rhombohedral In3Al2P2Sb3 (#160)
functional: PET-MAD-S 1.6 (machine-learned potential)
elastic stiffness constant C44: 23.24 GPa
Poisson's ratio νH in the Hill approximation: 0.299
empirical Vickers hardness estimate: 3.795 GPa
polycrystalline longitudinal elastic wave velocity vl: 4.278 km/s
speed of sound (shear waves, polycrystal): 2.292 km/s
Debye temperature ΘD from the average sound velocity: 249.0 K

Ta2MoNi (P4/mmm)
functional: MACE-MPA-0 (machine-learned potential)
elastic stiffness constant C44: 48.48 GPa
Poisson's ratio νH in the Hill approximation: 0.345
polycrystalline longitudinal elastic wave velocity vl: 4.445 km/s
speed of sound (shear waves, polycrystal): 2.162 km/s
Debye temperature ΘD from the average sound velocity: 288.6 K

rhombohedral Ga2Al2P3Sb (#160)
functional: DFT-PBEsol
elastic stiffness constant C44: 35.57 GPa
Poisson's ratio νH in the Hill approximation: 0.269
empirical Vickers hardness estimate: 5.952 GPa
polycrystalline longitudinal elastic wave velocity vl: 5.729 km/s
speed of sound (shear waves, polycrystal): 3.220 km/s
Debye temperature ΘD from the average sound velocity: 379.1 K

hexagonal TiNiP (#194)
functional: PET-OMat-S (machine-learned potential)
elastic stiffness constant C44: 81.89 GPa
Poisson's ratio νH in the Hill approximation: 0.308
polycrystalline longitudinal elastic wave velocity vl: 6.891 km/s
speed of sound (shear waves, polycrystal): 3.630 km/s
Debye temperature ΘD from the average sound velocity: 510.1 K

trigonal InGa4AlP6 (#156)
functional: PET-OMat-S (machine-learned potential)
elastic stiffness constant C44: 39.59 GPa
Poisson's ratio νH in the Hill approximation: 0.248
empirical Vickers hardness estimate: 6.697 GPa
polycrystalline longitudinal elastic wave velocity vl: 5.854 km/s
speed of sound (shear waves, polycrystal): 3.390 km/s
Debye temperature ΘD from the average sound velocity: 401.3 K

tetragonal Ba4H4IBr3 (#107)
functional: PET-MAD-S 1.6 (machine-learned potential)
elastic stiffness constant C44: 16.96 GPa
Poisson's ratio νH in the Hill approximation: 0.258
polycrystalline longitudinal elastic wave velocity vl: 3.270 km/s
speed of sound (shear waves, polycrystal): 1.867 km/s
Debye temperature ΘD from the average sound velocity: 207.6 K

tetragonal Mg3Y2Sc (#123)
functional: PET-OMAD-S (machine-learned potential)
elastic stiffness constant C44: 42.37 GPa
Poisson's ratio νH in the Hill approximation: 0.279

rhombohedral CsKS (#166)
functional: PET-OMAD-S (machine-learned potential)
elastic stiffness constant C44: 9.58 GPa
Poisson's ratio νH in the Hill approximation: 0.313
polycrystalline longitudinal elastic wave velocity vl: 3.005 km/s
speed of sound (shear waves, polycrystal): 1.569 km/s
Debye temperature ΘD from the average sound velocity: 155.6 K

tetragonal La3Ge (#139)
functional: PET-OMAD-S (machine-learned potential)
elastic stiffness constant C44: 14.39 GPa
Poisson's ratio νH in the Hill approximation: 0.320

BaCaAu2 (P4/mmm)
functional: PET-OMat-S (machine-learned potential)
elastic stiffness constant C44: 12.51 GPa
Poisson's ratio νH in the Hill approximation: 0.330
polycrystalline longitudinal elastic wave velocity vl: 2.656 km/s
speed of sound (shear waves, polycrystal): 1.339 km/s
Debye temperature ΘD from the average sound velocity: 146.5 K

Sr2CaSbBr3 (P4/mmm)
functional: PET-OMAD-S (machine-learned potential)
elastic stiffness constant C44: 11.30 GPa
Poisson's ratio νH in the Hill approximation: 0.254
polycrystalline longitudinal elastic wave velocity vl: 3.665 km/s
speed of sound (shear waves, polycrystal): 2.105 km/s
Debye temperature ΘD from the average sound velocity: 212.9 K

Sr3As2 (P-3m1)
functional: PET-MAD-S 1.6 (machine-learned potential)
remark: doubtful: it relaxed to a cell whose proportions differ from the given one's by over 8%
elastic stiffness constant C44: 30.07 GPa
Poisson's ratio νH in the Hill approximation: 0.291
polycrystalline longitudinal elastic wave velocity vl: 3.532 km/s
speed of sound (shear waves, polycrystal): 1.916 km/s
Debye temperature ΘD from the average sound velocity: 197.1 K

tetragonal Sc2N (#141)
functional: MACE-MPA-0 (machine-learned potential)
elastic stiffness constant C44: 96.73 GPa
Poisson's ratio νH in the Hill approximation: 0.218
polycrystalline longitudinal elastic wave velocity vl: 7.747 km/s
speed of sound (shear waves, polycrystal): 4.651 km/s
Debye temperature ΘD from the average sound velocity: 610.0 K

trigonal Ba3TiSn2O9 (#164)
functional: PET-MAD-S 1.6 (machine-learned potential)
elastic stiffness constant C44: 105.5 GPa
Poisson's ratio νH in the Hill approximation: 0.226
polycrystalline longitudinal elastic wave velocity vl: 6.663 km/s
speed of sound (shear waves, polycrystal): 3.966 km/s
Debye temperature ΘD from the average sound velocity: 547.0 K

tetragonal Ca2PtAuN (#123)
functional: SevenNet-l3i5 (machine-learned potential)
elastic stiffness constant C44: 24.29 GPa
Poisson's ratio νH in the Hill approximation: 0.301
polycrystalline longitudinal elastic wave velocity vl: 3.809 km/s
speed of sound (shear waves, polycrystal): 2.033 km/s
Debye temperature ΘD from the average sound velocity: 249.1 K

Cd4SSe2Te (P-4m2)
functional: PET-OMAD-S (machine-learned potential)
elastic stiffness constant C44: 21.20 GPa
Poisson's ratio νH in the Hill approximation: 0.364
polycrystalline longitudinal elastic wave velocity vl: 3.559 km/s
speed of sound (shear waves, polycrystal): 1.645 km/s
Debye temperature ΘD from the average sound velocity: 180.3 K